DFT results

r2SCAN gives Ca₄PdO₆ (R-3c) (at T = 300 K) an a-axis lattice thermal conductivity of a single 100 nm grain of 2.9 W/(m K), a phonon thermal conductivity in the b direction inside one 100 nm grain of 2.9 W/(m K) and a κL along c in a single 100 nm grain of 4.4 W/(m K).

r²SCAN+U gives Na4FeO3 (Cc) (at 300 K) an a-axis lattice thermal conductivity of a single 100 nm grain of 1.5 W/(m K), a phonon thermal conductivity in the b direction inside one 100 nm grain of 1.7 W/(m K) and a κL along c in a single 100 nm grain of 1.6 W/(m K).

r²SCAN+rVV10 predicts that Ba₂Se₃S (P1) (at T = 300 K) has an a-axis lattice thermal conductivity of a single 100 nm grain of 1.3 W/(m K), a phonon thermal conductivity in the b direction inside one 100 nm grain of 1.2 W/(m K) and a κL along c in a single 100 nm grain of 1.4 W/(m K).

r²SCAN+rVV10 gives AuAsSe (Pca21) (at 300 K) an a-axis lattice thermal conductivity of a single 100 nm grain of 0.67 W/(m K), a phonon thermal conductivity in the b direction inside one 100 nm grain of 6.9 W/(m K) and a κL along c in a single 100 nm grain of 5.8 W/(m K).

r2SCAN predicts that Zn(OH)2 (P212121) (at 300 K) has an a-axis lattice thermal conductivity of a single 100 nm grain of 3.2 W/(m K), a phonon thermal conductivity in the b direction inside one 100 nm grain of 3.7 W/(m K) and a κL along c in a single 100 nm grain of 3.6 W/(m K).

r2SCAN predicts that copper gallium disulfide (Pmn2₁) (at T = 300 K) has an a-axis lattice thermal conductivity of a single 100 nm grain of 3.2 W/(m K), a phonon thermal conductivity in the b direction inside one 100 nm grain of 2.4 W/(m K) and a κL along c in a single 100 nm grain of 2.3 W/(m K).

r2SCAN gives Ba₂IrO₅ (Pnma) (at T = 600 K) an a-axis lattice thermal conductivity of a single 100 nm grain of 0.76 W/(m K), a phonon thermal conductivity in the b direction inside one 100 nm grain of 1.3 W/(m K) and a κL along c in a single 100 nm grain of 0.68 W/(m K).

r²SCAN+U gives SrV₂(P₂O₇)₂ (P-1) (at T = 300 K) an a-axis lattice thermal conductivity of a single 100 nm grain of 2.6 W/(m K), a phonon thermal conductivity in the b direction inside one 100 nm grain of 2.5 W/(m K) and a κL along c in a single 100 nm grain of 2.0 W/(m K).